Calculated properties

transition-state theory on r2SCAN+rVV10 (no better than guessing on published processes) gives the initial uptake of tetrakis(dimethylamido)hafnium after the inhibitor benzotriazole (100 Pa; a full layer wherever it stays) on bare Cu(111) versus amorphous SiO2 with 4.1 OH per nm² (precursor at 10 Pa) (remark: this method missed its lab check on sticking probabilities; first steps on ideal surfaces, not a film's selectivity; one patch of a glass that a learned potential made; the slab has a lower form; this approach missed its lab check on selectivity; uptake on Cu(111) is rough; uptake on SiO2 may be too low) a log10 of the uptake rate on Cu(111) over that on SiO2 (250 °C) of -33.9 and a log10 of the uptake rate on Cu(111) over that on SiO2 (350 °C) of -28.5.